Simulation summary

We ran HSE06 on r2SCAN geometries on an O atom (bonded to 1 In and 2 Zn; 3.41 Å from the defect) at an O vacancy holding one H (charge -1; as H on metal; the missing O was bonded to 1 In, 1 Ga and 2 Zn; nearest metals Ga at 1.9 Å, Zn at 2.4 Å, Zn at 2.5 Å, In at 2.9 Å and Ga at 3.4 Å) in InGaZnO$_{4}$ quenched into the amorphous state at 270 K ps⁻¹ (remark: such values missed their lab check; a learned potential made the glass; it may ionize in a larger cell; metals trap two of the electrons, and in HSE06 such forms are almost never as stable as charge +1) and found that its nuclear quadrupole coupling constant C_Q of ¹⁷O is 4.93 MHz.